{"compound": "Al₅W intermetallic", "space_group": "P6₃22", "system": "W-rich by 0.2 at.%", "method": "PBEsol + transition-state theory with r2SCAN vibrations", "remark": "the same calculation in r2SCAN missed its lab check on diffusion in compounds; a lower path may exist", "Ea of W net-transport diffusivity (not tracer) at 300 °C, ∥ c [eV]": 3.16, "log10 D_W (cm²/s) at 100 °C, ∥ c, net transport, not tracer": -46.2, "log10 D_W (cm²/s) at 300 °C, ∥ c, net transport, not tracer": -31.3, "log10 D_W (cm²/s) at 400 °C, ∥ c, net transport, not tracer": -27.2}